Relaxed structures from a DFT study of the reaction Ti(NMe2)4 → Ti(NMe2)3* + NMe2* (dissociative adsorption) on bare β-Si3N4(0001)

They can include metastable forms, forms that only their symmetry keeps from distorting, and reference structures, such as a clean host or a free molecule. Many lattices were held, and may come from another functional. Learned potentials proposed many of the starting structures, and made any amorphous part.

A slab (8 C, 42 H, 64 N, 45 Si and 1 Ti atoms), relaxed in r2SCAN+rVV10 with the first 60 atoms held:
160
Lattice="13.1581 0 0 -6.5791 11.3953 0 0 0 30" pbc="T T F"
H 10.907 0.976 6
H 6.859 1.361 6
H 1.971 1.461 6
H 4.328 4.775 6
H 0.28 5.159 6
H 8.55 5.26 6
H -2.251 8.573 6
H 6.859 8.958 6
H 1.971 9.058 6
H 4.546 1.866 6.36
H -0.657 2.727 6.36
H 9.268 3.005 6.359
H -2.033 5.664 6.36
H 5.922 6.525 6.36
H 2.69 6.803 6.359
H 4.546 9.463 6.36
H -0.657 10.323 6.36
H -3.89 10.602 6.359
N 8.772 0 7.197
Si 10.487 0.212 7.197
Si 7.731 1.378 7.197
Si 1.52 2.207 7.197
N -0.203 2.392 7.197
N 4.609 2.426 7.197
N 8.752 2.779 7.197
N 2.193 3.798 7.197
Si 3.908 4.011 7.197
Si 1.152 5.177 7.197
Si 8.099 6.006 7.197
N -1.97 6.225 7.197
N 6.376 6.19 7.197
N 2.173 6.577 7.197
N -4.386 7.597 7.197
Si -2.672 7.809 7.197
Si 7.731 8.975 7.197
Si 1.52 9.804 7.197
N -0.203 9.989 7.197
N 4.609 10.023 7.197
N -4.406 10.375 7.197
N 4.386 0 8.649
N 10.985 1.02 8.649
N 1.97 1.372 8.649
N 6.782 1.406 8.649
Si 5.059 1.591 8.649
Si -1.152 2.42 8.649
Si 9.251 3.586 8.649
N -2.193 3.798 8.649
N 4.406 4.818 8.649
N 0.203 5.205 8.649
N 8.549 5.171 8.649
Si -1.52 5.39 8.649
Si 5.427 6.218 8.649
Si 2.672 7.384 8.649
N 4.386 7.597 8.649
N -2.173 8.617 8.649
N 1.97 8.969 8.649
N 6.782 9.003 8.649
Si 5.059 9.188 8.649
Si -1.152 10.017 8.649
Si -3.908 11.183 8.649
Si 10.504 0.193 10.108
Si 7.753 1.387 10.06
Si 1.493 2.221 10.051
N -0.229 2.368 10.105
N 4.646 2.424 10.103
N 8.757 2.804 10.105
N 2.195 3.812 10.122
Si 3.927 3.982 10.065
Si 1.171 5.217 10.064
Si 8.073 6.002 10.064
N -1.928 6.218 10.112
N 6.349 6.156 10.109
N 2.17 6.619 10.112
N 8.759 7.591 10.126
Si -2.665 7.79 10.065
Si 7.735 9.004 10.12
Si 1.489 9.783 10.143
N -0.227 9.967 10.094
N 4.649 10.008 10.127
N -4.44 10.415 10.104
N 2.208 11.388 10.139
N 4.354 0.022 11.521
N 6.797 1.348 11.502
N 2.035 1.448 11.498
N 4.358 4.804 11.542
N 0.243 5.133 11.54
N 8.609 5.216 11.53
N -2.26 8.659 11.506
N 10.986 0.986 11.603
Si 5.078 1.568 11.613
Si -1.159 2.42 11.616
Si 9.249 3.583 11.629
N -2.191 3.798 11.601
Si -1.496 5.384 11.632
Si 5.423 6.184 11.623
Si 2.659 7.417 11.637
N 4.391 7.575 11.607
N 1.971 9.002 11.638
N 6.815 8.951 11.625
Si 5.098 9.122 11.565
Si -1.175 10.054 11.599
Si -3.917 11.202 11.608
Si 7.938 1.374 12.741
Si 1.389 2.362 12.737
Si 7.963 6.206 12.736
Si -2.681 7.607 12.749
Si 3.911 3.751 12.785
Si 1.413 5.21 12.759
Si 10.443 0.177 13.014
N 4.656 2.361 13.049
N -0.19 2.467 13
N 8.789 2.726 13.005
N -1.913 6.221 13.028
N 6.376 6.175 13.011
N 2.296 6.514 13.015
N 4.639 9.991 13.021
N -0.308 10.076 12.978
N -4.485 10.519 13.013
Si 7.845 9.12 13.05
Si 1.29 9.781 13.1
N -4.338 7.622 13.209
N 2.168 11.354 13.223
N 2.238 3.768 13.271
H 0.236 7.458 14.041
H -0.042 0.241 14.321
N 11.039 0.565 14.704
N 1.531 9.017 14.663
N 7.084 9.111 14.8
Ti 5.118 9.928 14.789
H 6.296 7.126 14.932
H 3.454 7.174 14.927
C 0.491 8.023 14.931
H -0.4 1.786 14.992
C 12.452 0.739 15.053
H -4.886 10.848 15.232
H -0.436 8.507 15.28
H 9.161 1.231 15.404
H 10.432 2.459 15.386
H 7.971 7.306 15.478
C 6.984 7.776 15.468
C 10.216 1.407 15.592
H 0.825 7.315 15.704
H -4.179 9.326 15.742
C -5.12 9.881 15.664
C 1.523 9.943 15.785
H 0.599 10.549 15.829
H 2.374 10.621 15.756
C 3.71 7.458 15.95
N 4.312 8.77 15.982
H 12.628 0.377 16.084
H 4.406 6.726 16.388
H 2.789 7.447 16.544
H 6.667 7.917 16.503
H 10.447 1.172 16.637
H 1.578 9.376 16.725
H -5.545 9.968 16.672
C 4.558 9.29 17.309
H 5.098 10.254 17.272
H 3.617 9.487 17.84
H 5.169 8.605 17.916
